Calculated properties

Task: estimate the DD-PBE0 on HSE06 geometries result for the carbon-silicon pair (C(O)–Si(Zr)) in m-zirconium oxide (charge +1, spin 1/2, on the O site with 4 Zr at a mean 2.21 Å, about C1 symmetry, nucleus: Zr with 7 O at 2.02 to 2.31 Å, 3.21 Å from the atom with the most spin) (remark: this charge is never the stable one; the isotropic part is numerically unsure by about 3 MHz; the isotropic part lacks core polarization).
Answer: ⁹¹Zr Fermi contact term A_iso -9.22 MHz